First-principles data

Within harmonic transition-state theory on r²SCAN+rVV10//rev-vdW-DF2, MoO$_2$I$_2$* dissociation to MoO$_2$I* + I* on O/Mo(110) with 10.7 O atoms/nm² (1.12 nm² cell) (remark: the same calculation in rev-vdW-DF2 missed its lab check on clean surfaces' barriers; the layer rearranges into a higher form than its reference, and a lower one may exist; it may split as it lands; the layer has a lower arrangement that the search missed; the barrier may be far too high, as the path may not begin at the reactant's lowest pose; no saddle was found on the path) is found to have a log10(k$_f$/s⁻¹) at 200 °C of 8.5, a log10(k$_f$/s⁻¹) at 300 °C of 9.4 and a log10(k$_f$/s⁻¹) at 400 °C of 10.0.
the elementary step CH$_2$CHC(O)CHCCC* + O* → CH$_2$CC(O)CHCCC* + OH* on Ir(211) was studied in harmonic transition-state theory on RPBE//rev-vdW-DF2 (remark: the barrier may be far too high, as the path may not begin at the reactant's lowest pose), where its log10 of the forward rate constant in s⁻¹ at 200 °C, per site at unit coverages equals -6.4, its log10 of the forward rate constant in s⁻¹ at 300 °C, per site at unit coverages equals -2.8, its log10 of the forward rate constant in s⁻¹ at 400 °C, per site at unit coverages equals -0.3 and its log10(k$_{rev}$/s⁻¹) at 300 °C, per site at unit coverages equals -2.4.
Rh(CH$_2$CHCH$_2$)(CO)* dissociation into Rh(CH$_2$CHCH$_2$)* and CO* on Rh(111) was studied in harmonic transition-state theory on rev-vdW-DF2 (remark: this method missed its lab check on barriers; an earlier saddle may be higher), where its log10(k$_f$/s⁻¹) at 200 °C equals 10.6, its log10(k$_f$/s⁻¹) at 300 °C equals 11.0, its log10(k$_f$/s⁻¹) at 400 °C equals 11.2 and its log10(k$_{rev}$/s⁻¹) at 300 °C, per site at unit coverages equals 11.4.
Within harmonic transition-state theory on rev-vdW-DF2, the reaction cyclo[CH2CHCHCHCHCH]* → C6H6* + H* on Al-terminated γ-TiAl(110) (remark: this method missed its lab check on barriers) is found to have a log10(k$_f$/s⁻¹) at 200 °C of 7.3, a log10(k$_f$/s⁻¹) at 300 °C of 8.3, a log10(k$_f$/s⁻¹) at 400 °C of 9.1 and a log10(k$_{rev}$/s⁻¹) at 300 °C, per site at unit coverages of -0.9.